Calculated properties

Pd3Pb (Pm-3m) by DFT (LDA) => stiffness matrix element C44 72.80 GPa, isotropic Poisson ratio (VRH) 0.351, longitudinal sound velocity v_l (polycrystalline) 4.320 km/s, transverse wave speed c_T in a polycrystalline solid 2.070 km/s, Debye temperature Θ_D from the average sound velocity 275.1 K